Calculated properties

Within RPBE//rev-vdW-DF2, chd (1,3-cyclohexadiene) adsorbed on Ir(111) (1.61 nm² cell, chd: 1,3-cyclohexadiene) (remark: not checked against measurements; at best metastable in rev-vdW-DF2; a forced packing, past saturation) is found to have a mean adsorption energy per adsorbate (negative if bound) (4.3 per nm²) of 0.85 eV and a mean adsorption energy per adsorbate (negative if bound) (5.6 per nm²) of 2.40 eV.

an adlayer of iPr-dad on Co/Si-terminated CoSi(100) (1.56 nm² cell, iPr-dad: 1,4-diisopropyl-1,4-diazabutadiene) was studied in r2SCAN+rVV10//rev-vdW-DF2 (remark: not checked against measurements; the energy of spin polarization is rev-vdW-DF2's; the slab's lower magnetic state isn't used), where its mean adsorption energy per adsorbate (negative if bound) (0.6 per nm²) equals -3.16 eV and its mean adsorption energy per adsorbate (negative if bound) (2.6 per nm²) equals -1.94 eV.

Within rev-vdW-DF2, Zn adlayer on the Cu(111) surface (surface cell area 0.9 nm²) (remark: not checked against measurements; lies above a mixture of thinner and denser layers in rev-vdW-DF2) is found to have a mean adsorption energy per adsorbate (negative if bound) (4.4 per nm²) of -1.22 eV, a mean adsorption energy per adsorbate (negative if bound) (6.7 per nm²) of -1.24 eV, a mean adsorption energy per adsorbate (negative if bound) (8.9 per nm²) of -1.28 eV, a mean adsorption energy per adsorbate (negative if bound) (11.1 per nm²) of -1.31 eV, a mean adsorption energy per adsorbate (negative if bound) (13.3 per nm²) of -1.34 eV and a mean adsorption energy per adsorbate (negative if bound) (15.5 per nm²) of -1.37 eV.

an adlayer of CH3 on Mo/N-terminated β-Mo2N(001) (1.08 nm² cell) was studied in RPBE//rev-vdW-DF2 (remark: not checked against measurements), where its mean adsorption energy per adsorbate (negative if bound) (0.9 per nm²) equals -1.65 eV, its mean adsorption energy per adsorbate (negative if bound) (2.8 per nm²) equals -1.68 eV, its mean adsorption energy per adsorbate (negative if bound) (4.6 per nm²) equals -1.65 eV, its mean adsorption energy per adsorbate (negative if bound) (5.6 per nm²) equals -1.65 eV, its mean adsorption energy per adsorbate (negative if bound) (7.4 per nm²) equals -1.62 eV and its mean adsorption energy per adsorbate (negative if bound) (8.3 per nm²) equals -1.54 eV.

the Sc/Si-terminated ScSi(010) surface with a layer of adsorbed NO (lattice parameters c < a < b) (surface cell area 1.16 nm²) was studied in rev-vdW-DF2 (remark: not checked against measurements; the surface itself rearranges; lies above a mixture of thinner and denser layers in rev-vdW-DF2; the program warned about an electronic state), where its mean adsorption energy per adsorbate (negative if bound) (5.2 per nm²) equals -3.37 eV.

Within optB88-vdW//rev-vdW-DF2, AlF/W(110) (surface cell area 1.14 nm²) (remark: not checked against measurements) is found to have a mean adsorption energy per adsorbate (negative if bound) (0.9 per nm²) of -2.57 eV, a mean adsorption energy per adsorbate (negative if bound) (7.0 per nm²) of -2.96 eV, a mean adsorption energy per adsorbate (negative if bound) (8.8 per nm²) of -2.91 eV, a mean adsorption energy per adsorbate (negative if bound) (10.5 per nm²) of -2.91 eV, a mean adsorption energy per adsorbate (negative if bound) (11.4 per nm²) of -2.86 eV and a mean adsorption energy per adsorbate (negative if bound) (12.3 per nm²) of -2.82 eV.

Within RPBE//rev-vdW-DF2, an adlayer of cod on Al/Ir-terminated IrAl(110) (1.02 nm² cell, cod: 1,5-cyclooctadiene) (remark: not checked against measurements; a forced packing, past saturation) is found to have a mean adsorption energy per adsorbate (negative if bound) (3.9 per nm²) of 1.37 eV.

Al-terminated RuAl(100) with an adlayer of NO (surface cell area 1.07 nm²) was studied in r2SCAN+rVV10//rev-vdW-DF2 (remark: not checked against measurements; the surface itself rearranges; at best metastable in rev-vdW-DF2), where its mean adsorption energy per adsorbate (negative if bound) (10.2 per nm²) equals -2.73 eV and its mean adsorption energy per adsorbate (negative if bound) (11.2 per nm²) equals -2.53 eV.

AlF/Rh(111) (surface cell area 1.01 nm²) was studied in optB88-vdW//rev-vdW-DF2 (remark: not checked against measurements), where its mean adsorption energy per adsorbate (negative if bound) (1.0 per nm²) equals -3.12 eV, its mean adsorption energy per adsorbate (negative if bound) (7.9 per nm²) equals -3.52 eV, its mean adsorption energy per adsorbate (negative if bound) (8.9 per nm²) equals -3.45 eV, its mean adsorption energy per adsorbate (negative if bound) (11.9 per nm²) equals -3.34 eV, its mean adsorption energy per adsorbate (negative if bound) (13.9 per nm²) equals -3.08 eV and its mean adsorption energy per adsorbate (negative if bound) (14.9 per nm²) equals -2.90 eV.

Within optB88-vdW//rev-vdW-DF2, Al-terminated Al3Ti(110) with an adlayer of CO (surface cell area 1.4 nm²) (remark: not checked against measurements) is found to have a mean adsorption energy per adsorbate (negative if bound) (0.7 per nm²) of -1.23 eV, a mean adsorption energy per adsorbate (negative if bound) (2.1 per nm²) of -1.16 eV and a mean adsorption energy per adsorbate (negative if bound) (4.3 per nm²) of -1.03 eV.

C6H6/t-MoSi2(112), Si-terminated surface (surface cell area 1.65 nm²) was studied in RPBE//rev-vdW-DF2 (remark: not checked against measurements; at best metastable in rev-vdW-DF2), where its mean adsorption energy per adsorbate (negative if bound) (2.4 per nm²) equals 0.67 eV.

an adlayer of iPr-dad on Al/Co-terminated CoAl(110) (1.6 nm² cell, iPr-dad: 1,4-diisopropyl-1,4-diazabutadiene) was studied in rev-vdW-DF2 (remark: not checked against measurements; at best metastable in rev-vdW-DF2; a forced packing, past saturation), where its mean adsorption energy per adsorbate (negative if bound) (3.1 per nm²) equals -0.14 eV.